Calculations on CrSO6 (P4mm) with DFT-PBEsol yield a density of 3.029 g/cm³, a mean distance to the nearest neighbour of 1.552 Å, a lattice constant a of 4.647 Å, a lattice constant c of 4.571 Å and a mean distance from the S site to its 5 nearest neighbours of 1.572 Å.
Calculations on AlGa2N3 (P3m1) with DFT (LDA) yield a density of 5.353 g/cm³, a mean distance to the nearest neighbour of 1.904 Å, a lattice constant a of 3.131 Å, a lattice constant c of 15.24 Å and a mean distance from the Al site to its 4 nearest neighbours of 1.893 Å.
With DFT-PBE, we obtain for ScGaN2 (P4/mmm) a density of 5.499 g/cm³, a mean distance to the nearest neighbour of 2.203 Å, a lattice constant a of 3.115 Å, a lattice constant c of 4.440 Å and a mean distance from the Ga site to its 6 nearest neighbours of 2.208 Å.
Calculations on smithsonite (ZnCO3) with DFT-PBE yield a density of 4.244 g/cm³, a mean distance to the nearest neighbour of 1.468 Å, a lattice constant a of 4.720 Å and a mean distance from the Zn site to its 6 nearest neighbours of 2.145 Å. As measured, it has a density of 4398 kg/m³ (293 K) and a = 4.66, c = 14.99 Å (smithsonite).
With rev-vdW-DF2, we obtain for Ge2Au2Te5 (P-3m1) a density of 8.444 g/cm³, a mean distance to the nearest neighbour of 2.902 Å, a lattice constant a of 4.193 Å, a lattice constant c of 15.20 Å and a mean distance from the Au site to its 6 nearest neighbours of 2.884 Å.
Calculations on NiPd3 (Pm-3m) with DFT-PBE yield a density of 10.95 g/cm³, a mean distance to the nearest neighbour of 2.727 Å, a lattice constant a of 3.856 Å and a mean distance from the Pd site to its 12 nearest neighbours of 2.727 Å.
With DFT-PBEsol, we obtain for Ga2AlSb3 (P6_3mc) a density of 5.106 g/cm³, a mean distance to the nearest neighbour of 2.652 Å, a lattice constant a of 4.322 Å, a lattice constant c of 21.38 Å and a mean distance from the Sb site to its 4 nearest neighbours of 2.655 Å.
Calculations on Al3In2N5 (R-3m) with DFT-PBE yield a density of 6.165 g/cm³, a mean distance to the nearest neighbour of 2.131 Å, a lattice constant a of 3.058 Å, a lattice constant c of 37.99 Å and a mean distance from the Al site to its 6 nearest neighbours of 2.096 Å.